Computed values

formula & space group & functional & result \\
\hline
Mg$_4$Ir$_3$Cu & I4/mmm, #139 & r2SCAN meta-GGA & plasma frequency 5.56 eV; root-mean-square Fermi velocity 6.59 ×10⁵ m/s; λ × ρ$_0$ 12.0 ×10⁻¹⁶ Ω m²; smallest principal plasma frequency 5.34 eV; largest principal value of ω$_p$ 5.67 eV; resistivity–mean free path product along the best axis 11.2 ×10⁻¹⁶ Ω m² \\
Ca$_2$Rh$_4$IrB$_4$ & Fmmm, #69 & r2SCAN meta-GGA & calculated fundamental gap including spin–orbit effects 0.00 eV \\